1. rock-salt MgO, N–vacancy defect pair (NO–VO), charge 0, spin 1/2, about C2v symmetry, nucleus: O with 6 Mg at 2.06 to 2.14 Å, 3.68 Å from the atom with the most spin, mean of 4 alike: PBEsol on HSE06 geometries isotropic ¹⁷O hyperfine constant A_iso -8.10 MHz, A_dip(¹⁷O) (A∥ = A_iso + 2A_dip) -1.86 MHz, quadrupolar coupling constant χ of oxygen-17 0.69 MHz, atomic spin population (Voronoi partitioning) 0.013 electrons
2. HfZrO4 in Pc, Al on Zr's site next to Si on Hf's site, polar orthorhombic phase, Hf and Zr in alternate (001) planes, charge 0, spin 1/2, about C1 symmetry, nucleus: O with 2 Hf at 2.00 to 2.21 Å and 1 Zr at 2.14 Å, 2.87 Å from the atom with the most spin: DFT-HSE06 (remark: a lower, rearranged state exists) isotropic ¹⁷O hyperfine constant A_iso -4.77 MHz, A_dip(¹⁷O) (A∥ = A_iso + 2A_dip) -4.09 MHz, quadrupolar coupling constant χ of oxygen-17 1.66 MHz, η 0.58, atomic spin population (Voronoi partitioning) 0.022 electrons, local s-channel spin population (PAW-sphere projection) 0.001 electrons